Simulation summary

[PET-MAD-S 1.6 (machine-learned potential)] ScTaB2 in Pmn21, orthorhombic: formation energy from the elements = -0.78 eV per atom